1. Zn3MgO4 (Pmm2), -0.8% uniaxial deformation along [100]: PET-OMat-S+D3(BJ) (machine-learned potential) energy relative to the unstrained cell 0.276 meV/atom, uniaxial stress, positive in tension -0.931 GPa
2. hafnium nitride (HfN) (P63/mmc), -3% equibiaxial strain in (0001): PET-MAD-S 1.6 (machine-learned potential) energy relative to the unstrained cell 37.82 meV/atom, mean in-plane stress, positive in tension -19.01 GPa
3. LaFe3B4O12 (R32), +1.5% biaxial strain in the (0001) plane, other dimensions held: PET-OMat-S (machine-learned potential) (remark: not the ground state) energy relative to the unstrained cell 6.580 meV/atom, mean in-plane stress, positive in tension 6.429 GPa
4. WMoPt2 (Pm), +3% uniaxial strain along [001]: PET-MAD-S 1.6 (machine-learned potential) energy relative to the unstrained cell 11.77 meV/atom, uniaxial stress, positive in tension 8.063 GPa
5. hcp Cd (P63/mmc), -1.5% biaxial strain in the (0001) plane: PET-OMAD-S (machine-learned potential) energy relative to the unstrained cell 2.974 meV/atom, mean in-plane stress, positive in tension -1.568 GPa
6. NiFeMn2 (P4/mmm), -1.5% uniaxial deformation along [110]: MEAM (force field) energy relative to the unstrained cell 1.146 meV/atom, uniaxial stress, positive in tension -1.847 GPa
7. In2Al2PBi3 (Pmm2), shear strain of +0.75% between the [001] and [100] directions: DFT (PBE) energy relative to the unstrained cell 0.150 meV/atom, shear stress 0.194 GPa
8. CdZn2S2Se (P3m1), +2.4% biaxial strain in the (0001) plane, other dimensions held: Stillinger-Weber (force field) energy relative to the unstrained cell 14.04 meV/atom, mean in-plane stress, positive in tension 4.088 GPa